Relaxed structures from a DFT study of these cases:
- bulk wurtzite Zn0.67Mg0.33O; ordered alloy with zigzag chains of the rarer cation, stress-free
- bulk rock-salt TaC; stress-free
- a shorted capacitor of wurtzite Zn0.67Mg0.33O (0001) between C-ended TaC(111) electrodes; 8 cation planes thick, ordered alloy with zigzag chains of the rarer cation, rock-salt TaC strained to fit the film, abrupt single-domain model

They can include metastable forms, forms that only their symmetry keeps from distorting, and reference structures, such as a clean host or a free molecule. Many lattices were held, and may come from another functional. Learned potentials proposed many of the starting structures, and made any amorphous part.

A periodic stack of film and electrode (12 C, 8 Mg, 24 O, 9 Ta and 16 Zn atoms), relaxed in r2SCAN+rVV10 with its third lattice vector free:
69
Lattice="5.6074 0 0 -2.8037 4.8578 0 2.8586 1.5305 29.7032" pbc="T T T"
Zn 2.836 1.618 0.082
Zn 0.033 3.23 0.081
O 2.845 4.85 1.8
O 2.824 1.603 2.014
O 0.021 3.238 2.013
Zn 4.725 1.565 2.586
Zn 1.921 3.278 2.586
Mg -0.946 4.849 2.604
O 4.69 1.585 4.543
O 1.886 3.245 4.542
O -0.961 4.844 4.553
Zn 2.808 1.607 5.176
Zn 0.004 3.223 5.175
Mg 2.799 4.844 5.227
O 2.823 1.594 7.137
O 0.019 3.223 7.136
O 2.835 4.838 7.168
Zn 4.693 1.605 7.797
Zn 1.889 3.213 7.796
Mg -0.902 4.836 7.787
O -0.934 4.837 9.738
O 4.686 1.593 9.752
O 1.882 3.222 9.751
Zn 2.811 1.594 10.394
Zn 0.008 3.222 10.392
Mg 2.812 4.836 10.392
O 2.822 1.588 12.348
O 0.019 3.228 12.347
O 2.844 4.838 12.344
Zn 4.698 1.601 12.984
Zn 1.895 3.22 12.983
Mg -0.905 4.836 13.006
O 4.687 1.587 14.938
O 1.882 3.216 14.936
O 4.675 4.831 14.959
Zn 2.819 1.601 15.595
Zn 5.622 3.204 15.595
Mg 2.802 4.829 15.582
O 2.836 1.596 17.549
O 5.639 3.196 17.55
O 2.822 4.824 17.531
Mg 4.696 4.825 18.154
Zn 4.703 1.578 18.261
Zn 1.899 3.216 18.262
C 4.741 1.544 20.305
C 1.937 3.164 20.306
C 4.74 4.784 20.337
Ta 2.872 1.54 21.229
Ta 5.676 3.163 21.23
Ta 2.874 4.78 21.234
C 6.614 1.54 22.691
C 3.811 3.156 22.692
C 1.009 4.777 22.692
Ta 4.758 1.516 23.924
Ta 1.958 3.131 23.924
Ta 4.762 4.756 23.928
C 2.883 1.529 25.193
C 5.686 3.148 25.186
C 2.883 4.769 25.186
Ta 6.61 1.546 26.438
Ta 3.809 3.165 26.437
Ta 1.007 4.78 26.438
C 1.95 3.144 27.65
C 4.756 1.524 27.653
C 4.755 4.762 27.65
O 4.817 1.526 29.162
O 1.923 3.199 29.156
O 4.729 4.713 29.157
Mg 2.886 1.527 29.46
